DFT results

Calculations on La3Al15Zr5O37 [Cc] with HSE06 (remark: doubtful: the cells may differ in a second way, such as a distortion that only some of them made, so their differences needn't come from the stated change) yield a computed minimum vertical band gap of 5.478 eV. Calculations on orthorhombic W5Ti2 [Fmmm] ((001) plane strained biaxially by -2.25%) with PET-OMat-S (machine-learned potential) yield an average volume per atom of 15.8 Å³/atom. Calculations on rhombohedral Si5CSn4 [R3m] with LDA yield a DOS within ~0.2 eV of E_F of 0.079 states/eV per atom. With r²SCAN+SOC, we obtain for orthorhombic Pb2PdLa [Cmcm] an average volume per atom of 27.3 Å³/atom.